Calculated properties

Crystal, Symmetry, System, Method, Remark, Result
β-Si3N4(0001) terminated with 6.0 NH2 and 6.0 NH groups per nm², -, "reaction N-SiHCl2* + NH2 → N-SiHCl(NH2)* + Cl (ligand's substitution by a radical; following N-H* + SiHCl3 → N-SiHCl2* + HCl; the grafted Si is bonded to one NH of the surface), 1.50 nm² supercell", r2SCAN+rVV10, -, "qB(reacting Si, TS) 3.02 e; qB(reacting Cl, TS) -0.79 e; qB(reacting N, TS) -0.84 e"
bixbyite Y2O3, -, "Si_Y-Si_Y associate, charge +1, spin 1/2, on the Y site with 6 O at a mean 2.28 Å and the Y site with 6 O at a mean 2.28 Å, about C1 symmetry, nucleus: O with 4 Y at 2.24 to 2.29 Å, 4.23 Å from the atom with the most spin", r2SCAN on HSE06 geometries, this charge is never the stable one, ¹⁷O quadrupole coupling constant -1.11 MHz; ∫(ρ↑ − ρ↓) dV over the atom's Voronoi cell 0.059 electrons
[Au(C2H2N3)2]− in water, -, "linear, singlet, ligand bound by 2 ring N; ligand, in any protonation state: 1,2,4-triazole", B3LYP-D4/C-PCM with no outer waters, -, gold–ring nitrogen bond length 2.022 angstrom
hydroxylated α-cristobalite SiO2(101) with 4.9 single silanols per nm², -, "reaction O-Fe(C5H5)* + H2S → O-Fe(SH)* + CpH (co-reactant's ligand exchange; following O-H* + FeCp2 → O-Fe(C5H5)* + CpH; the grafted Fe is bonded to one O and one OH of the surface), 1.63 nm² supercell", r2SCAN+rVV10, this method missed its lab check on barriers, "energy barrier measured from the adsorbed state 0.57 eV; apparent activation energy (TS relative to the separated reactants) 0.02 eV; reverse barrier from the adsorbed products 0.94 eV; overall barrier height, largest energy difference between any state and a later, higher one, counting desorption 1.10 eV"
N2O adsorbed on bare hexagonal La2O3(0001), -, "coverage 0.83 per nm², intact", rev-vdW-DF2//r2SCAN+rVV10, -, Ead (negative values indicate attraction to the surface) -0.25 eV
6-cation-layer rutile (P42/mnm) GeO2(101) slab in vacuum, -, "2×1 surface cell, 46 Å², top and bottom faces each with 2 substitutions of 2 F for one O", one-shot HSE06 on r2SCAN+rVV10 orbitals and geometries, not checked against measurements; the k-mesh can miss a band edge, depth of the bulk conduction band minimum below the mean vacuum level of the two faces 6.34 eV
amorphous In-Zn mixed oxide with a molar In-to-Zn ratio of 5:1, -, "O atom (bonded to 4 In; 3.05 Å from the defect) at an O vacancy (charge 0; the missing O was bonded to 2 In and 1 Zn; nearest metals In at 1.2 Å, In at 2.1 Å, Zn at 2.2 Å, Zn at 3.1 Å and In at 3.4 Å)", LAK on r2SCAN geometries, such values missed their lab check; a learned potential made the glass, C_Q(¹⁷O) 3.32 MHz
near-interface O vacancy in the nitrided SiO2/4H-SiC system on the polar (0001) and (000-1) faces, -, "0.4 Å into the amorphous SiO2 from interface 1, the Si face, (0001), of 4H-SiC against nitrided SiO2, total charge 0, reaction: Si-Si + HCl → Si-Cl + H-Si", r2SCAN+rVV10, one path at one site in one model; may include a change elsewhere in the stack; not checked against measurements, "EIS relative to neutral site + HCl(g) -0.13 eV; apparent reaction barrier measured from the isolated neutral site and gaseous HCl 0.59 eV; FS energy referenced to the separated reactants, neutral site and gas-phase HCl -1.19 eV"
HCOOH adsorbed on Ir(111) precovered with 1.9 acac per nm², -, "1.61 nm² cell, acac: acetylacetonate", rev-vdW-DF2, this method missed its lab check on clean surfaces; the clean surface's cell may differ in width, adsorption energy relative to that on the clean surface (positive = destabilized) -0.01 eV
PtAl2, Fm-3m, "free-standing 0.42 nm thick (110) film, 2 atomic layers, 300 K, current along [1-10]", PBEsol + non-self-consistent spin-orbit coupling on rescaled r2SCAN geometries, not checked against measurements, ballistic-limit G/W (chemical potential shift Δμ = -0.2 eV) 3.79 G₀/nm; ballistic-limit G/W (chemical potential shift Δμ = -0.1 eV) 3.07 G₀/nm; ballistic-limit G/W (chemical potential shift Δμ = +0.1 eV) 4.49 G₀/nm; ballistic-limit G/W (chemical potential shift Δμ = +0.2 eV) 4.14 G₀/nm
amorphous In-Ga-Zn oxide (In:Ga:Zn = 1:1:4), -, "Ga atom (bonded to 4 O; 2.73 Å from the defect) at an O vacancy (charge +2; the missing O was bonded to 1 In, 1 Ga and 2 Zn; nearest metals Zn at 2.6 Å, In at 2.6 Å, Ga at 2.7 Å, Zn at 2.8 Å and Ga at 3.2 Å)", HSE06 on r2SCAN geometries, such values missed their lab check; a learned potential made the glass, C_Q(⁷¹Ga) 18.5 MHz
adsorbed SiH3(NiPr2) on a bare monoclinic HfO2 (001) surface, -, associative (non-dissociative) adsorption at 0.95 nm⁻², r2SCAN+rVV10, "the surface is metastable, as it has a lower form; at best metastable, as a reacted form is lower in r2SCAN+rVV10; a bond of the surface opens", sum of the net atomic Bader charges over the adsorbate 0.25 e; ΔE_vac on adsorption -0.68 eV
a 2-atom Sb cluster on bare TaC(100), -, lowest heaped or upright form, r2SCAN+rVV10, -, shortest Sb-Sb distance in the cluster 2.60 angstrom; shortest distance to a surface C atom 2.95 angstrom; qB(cluster) -0.34 e; net Hirshfeld spin moment of the cluster 0.9 μB; cluster/support interaction energy with the isolated cluster kept at its adsorbed geometry (positive for attraction) 1.36 eV
F/O/W(110) (10.6 F nm⁻² adsorbed after ½ ML O in threefold hollows with 2×1 order), -, "removal of one surface atom as WOF4(g), 1.13 nm² supercell", RPBE//r2SCAN+rVV10, "not checked against measurements; a rebuilt layer, which a real surface needn't reach; an upper bound", "energy of removal at the most favourable site found, using surface ligands where any are needed -0.38 eV"
"AlN, layered hexagonal, buckling suppressed by constraint, Si dopant on 6.25% and compensating V_cation on 2.08% of cation sites", -, "epitaxially strained to the (0001) plane of the wurtzite phase at +2% biaxial strain, single Al44Si3N48 SQS", r2SCAN+rVV10, -, mean net Bader charge of Al 2.53 e; mean net Bader charge of Si 3.19 e; mean net Bader charge of N -2.52 e
"the sublimation 1/2 Ga2(C5H9O2)2(C4H9)4(s) → GaC13H27O2(g) (C5H9O2 has SMILES [O-]CC1CCCO1, C4H9 has SMILES [CH2-]C(C)C)", -, "molecular crystal, space group P-1, 1 formula unit per primitive cell, hypothetical packing copied from the Al analogue", rev-vdW-DF2, this method missed its lab check on differences between like compounds; this functional's sublimation energies depend on the pseudopotentials, sublimation energy excluding zero-point and thermal contributions 153.1 kJ/mol; enthalpy change on sublimation at 298 K 148.8 kJ/mol
gas-phase abstraction Ni(Me-amd)2 + CH3 → Ni(CH3NC(CH3)NCH2)(Me-amd) + CH4, -, "Me-amd: N,N'-dimethylacetamidinate", transition-state theory with Eckart tunneling on ωB97M-V//ωB97X-D3(BJ), not checked against measurements, common logarithm of the high-pressure limiting rate coefficient in cm³ molecule⁻¹ s⁻¹ at 100 °C -17.0; common logarithm of the high-pressure limiting rate coefficient in cm³ molecule⁻¹ s⁻¹ at 200 °C -16.2; common logarithm of the high-pressure limiting rate coefficient in cm³ molecule⁻¹ s⁻¹ at 300 °C -15.6; common logarithm of the high-pressure limiting rate coefficient in cm³ molecule⁻¹ s⁻¹ at 400 °C -15.1
gaseous BiPh, -, name: phenylbismuth, binary-encounter-Bethe (BEB) theory on G0W0 levels//ωB97X-D3(BJ), not checked against measurements, "k_ion (Maxwellian electrons, kBT = 2 eV) 1.4e-15 m³/s; k_ion (Maxwellian electrons, kBT = 3 eV) 8.2e-15 m³/s; k_ion (Maxwellian electrons, kBT = 5 eV) 4e-14 m³/s; k_ion (Maxwellian electrons, kBT = 10 eV) 1.7e-13 m³/s"
initial complex of RuH2Cl2 with AlH3 on the gas-phase ligand-exchange pathway to RuH3Cl + AlH2Cl, -, triplet state, ωB97X-D3(BJ), -, Ru–Cl separation for the bond that undergoes scission in the reaction 2.22 angstrom; Mayer bond order of the Ru–Cl bond broken in the reaction 1.02; Al–H separation for the bond that undergoes scission in the reaction 1.79 angstrom; Mayer bond order of the Al–H bond broken in the reaction 0.47; ruthenium–hydrogen distance for the bond that the reaction forms 1.73 angstrom; ruthenium-hydrogen bond order from Mayer analysis for the bond that the reaction forms 0.47
interstitial hydrogen in amorphous indium tungsten oxide (In:W = 5:1), -, "charge -1, hydroxyl O bonded to In at 2.22, 2.28 and 2.29 Å, next O at 1.92 Å from H", r²SCAN, a learned potential made the glass; this method's wavenumbers just missed their lab check, "ω(O-H), harmonic stretch 3411 cm-1; d(O–H) 0.981 angstrom; Bader charge on H 0.60 e"
polar Pca2₁ HfO2 with cation-site fractions of 12.5% Sc and 6.25% Mo, -, "zero stress, single Hf26Sc4Mo2O64 SQS, homogeneous polarization switching via the tetragonal phase", HSE06 on r2SCAN+rVV10 geometries, the tetragonal structure is distorted, computed E_gap (at the transition state) 3.31 eV
first-order saddle point on the gas-phase protolysis pathway from Si(CH3)2(OCH3)2 + CH3OH to Si(CH3)(OCH3)3 + CH4, -, singlet PES, ωB97X-D3(BJ), -, modulus of the imaginary frequency ω‡ 1040 cm-1; Si···H separation in the additional bonding contact between the reactants 1.90 angstrom; Si-H Mayer bond order (extra bond between the reactants) 0.12; Hirshfeld charge of the first reactant fragment -0.13 e
"initially bare rutile TiO2(110), after replacing 5.2 O per nm² by 2 Br each", -, 1.15 nm² cell, HSE06//r2SCAN+rVV10, "a rebuilt layer, which a real surface needn't reach; sensitive to the slab's thickness", surface-modification-induced change in vacuum level relative to the electrostatic potential at the slab center 0.96 eV
reaction cyclo[CH2CH2CH2CH2CH2]* → cyclo[CH2CH2CH2CH2CH]* + H* on Si-terminated Mo5Si3(110), -, -, harmonic transition-state theory on rev-vdW-DF2, this method missed its lab check on barriers, lg(k_fwd/s⁻¹) at 200 °C 2.3; lg(k_fwd/s⁻¹) at 300 °C 3.9; lg(k_fwd/s⁻¹) at 400 °C 5.0; log10 of the reverse reaction rate per site in s⁻¹ at unit coverages and 300 °C 2.5; log10 of the probability of reaction per surface impingement from the gas at 300 °C -8.1